{"formula": "SiSn", "sg": "P3m1", "xc": "LDA", "volume [Å^3/atom]": 26.5}
{"formula": "rhombohedral BiAl3O6", "sg": "R3", "xc": "SevenNet-0 (machine-learned potential)", "volume [Å^3/atom]": 10.2}